Simulation summary

CuTe2I (P21/c) (+2.25% shear strain between [001] and [010]) was studied in PBEsol+D3(BJ), where its hole eff. mass (directional harmonic avg.) equals 0.756 mₑ. In the lab, KCaF3 (Pnma) shows a band gap of 10.86 eV. KCaF3 (Pm-3m) was studied in GW (G0W0 from PBE), where its calculated band gap equals 9.89 eV.